PBEsol on HSE06 geometries predicts that Sr on Hf's site next to a vacancy of O in HfO2 (space group Pca21) (charge +1, spin 1/2, on the O site with 3 Hf at a mean 2.10 Å, about C1 symmetry, nucleus: Hf with 7 O at 2.05 to 2.26 Å, 2.08 Å from the atom with the most spin) (remark: this charge is never the stable one; the electron may be partly the host's own) has a net spin on the atom (in its Voronoi cell) of -0.009 electrons.
r²SCAN on HSE06 geometries predicts that S on C's site next to a vacancy of Si in 4H-SiC (space group P63mc) (4H polytype, charge 0, spin 1, on the hexagonal site of C and the hexagonal site of Si, about Cs symmetry, nucleus: C with 3 Si at 1.83 Å, with the most spin, mean of 2 alike) has a net spin on the atom (in its Voronoi cell) of 0.559 electrons.